DFT results

Task: estimate the LDA result for GeBiIn3Te7 (P3m1).
Answer: D(E) averaged from about 0.4 eV below to about 0.4 eV above EF 0.315 states/eV per atom